TiNbRu3Al (No. 38) was studied in BEEF-vdW, where its density of states within about 0.2 eV of the Fermi level equals 0.218 states/eV per atom.
Nb2TaVC2 (No. 8) was studied in r2SCAN+SOC, where its density of states within about 0.2 eV of the Fermi level equals 0.315 states/eV per atom.
AuCuGa (No. 156) was studied in r2SCAN+SOC, where its density of states within about 0.2 eV of the Fermi level equals 0.282 states/eV per atom and its mean Fermi velocity equals 9.393 10⁵ m/s.
WTa3 (No. 65) was studied in rev-vdW-DF2, where its density of states within about 0.2 eV of the Fermi level equals 1.060 states/eV per atom and its mean Fermi velocity equals 4.979 10⁵ m/s.
AgLaYAl (No. 216) was studied in rev-vdW-DF2, where its density of states within about 0.2 eV of the Fermi level equals 1.023 states/eV per atom and its mean Fermi velocity equals 2.034 10⁵ m/s.
Within DFT (LDA), MgScIrNi (No. 216) (lattice fixed to that of MgScIrRh) is found to have a density of states within about 0.2 eV of the Fermi level of 0.358 states/eV per atom, a mean Fermi velocity of 4.278 10⁵ m/s and a largest spin moment on one atom of 0.000 μB.
Within SCAN, TaW2MoP4 (No. 25) is found to have a density of states within about 0.2 eV of the Fermi level of 0.414 states/eV per atom.
Within rev-vdW-DF2, LuZr4 (No. 87) (lattice fixed to that of ScZr4) is found to have a density of states within about 0.2 eV of the Fermi level of 1.482 states/eV per atom.